Calculated properties

ZrTa₄C₅ (I4/m, No. 87)
functional: DFT-r2SCAN
cell volume per atom: 11 Å³/atom